DFT results

* Sr3Cu2Sc2O5S2 (I4/mmm): rev-vdW-DF2 formation energy -2.6 eV/atom